Calculated properties

r2SCAN+rVV10 predicts that the etch step (*Si)2(*SiH)Si(OCH3) + HF(g) → (*Si)2SiF(OCH3) + *SiH2 (HF breaking the Si-Si dimer bond) on (100) silicon with a 2×1 dimer reconstruction and every dimer atom singly H-terminated (in-plane cell area of 1.18 nm²) (remark: not checked against measurements) has an E_ads = E(surface + reactant) − E(surface) − E(reactant) of -0.50 eV and a ΔE (separated reactants → product) of -1.52 eV.
HSE06-D3(BJ)//r2SCAN+rVV10 with a ωB97M-V cluster correction predicts that the etch step (*O)3SiF + HF(g) → (*O)2SiF2 + *OH (HF breaking the Si-O back bond) on a-SiO2 (1.4 free OH nm⁻²) (at the silicon atom that originally has one 1.58 Å Si-F bond and 1.63, 1.63 and 1.65 Å Si-O bonds, losing the 1.65 Å bond, 1.45 nm² per cell) (remark: not checked against measurements; one patch of a glass that a learned potential made; one site of one small amorphous model; the surface is metastable, as it has a lower form) has an E_ads = E(surface + reactant) − E(surface) − E(reactant) of -0.56 eV.